DFT results

ωB97X-D3(BJ) gives gaseous FeMe2⁺ (quartet, cation of: dimethyliron) a ZPE of 1.922 eV.
HSE06 on r2SCAN geometries predicts that 3C-SiC (F-43m) with Sb on 3.12% of the Si sites (1.5×10²¹ cm⁻³) (periodic array of neutral dopants, at the undoped r2SCAN lattice, no spin-orbit coupling) (remark: not checked against measurements) has a Fermi level position with respect to the conduction band edge (E<sub>F</sub> − E<sub>c</sub>) of 0.659 eV.